compound  case  method  remark  result
hydroxylated (0001) surface of α-quartz SiO2 with 9.7 geminal Si-OH groups per nm²  etch step (*O)SiF3 + MeOH(g) → *OH + SiF3(OCH3)(g) (MeOH breaking the last Si-O back bond; once the site has reacted with 1 HF), simulation box with 1.44 nm² in-plane area  HSE06-D3(BJ)//r²SCAN+rVV10 with a CCSD(T) cluster correction  r2SCAN+rVV10 missed its lab check on barriers  barrier height ΔE‡ above the adsorbed pre-reaction complex 1.35 eV; TS energy relative to isolated reactants 0.79 eV; Ea,rev (from adsorbed products) 0.81 eV; effective barrier (largest energy rise from an earlier to a later state along the pathway, including desorption) 1.35 eV
H-passivated Si(001)-(2×1) with nonrebonded SB step edges  reaction Si3H8(g) + H* → SiH3* + Si2H6(g) (exchange with a surface group; the molecule's Si atom gives one of its own H atoms to the leaving group, and takes the surface's) at a surface Si atom at a step's edge, slab model with a 4.73 nm² lateral cell  RPBE//r²SCAN+rVV10  not checked against measurements  ΔE‡ (from the adsorbed state) 1.67 eV; ETS relative to separated reactants 2.04 eV; Ea,rev (from adsorbed products) 1.60 eV; overall reaction barrier, maximum energy rise from any state to a subsequent state, including product desorption 2.04 eV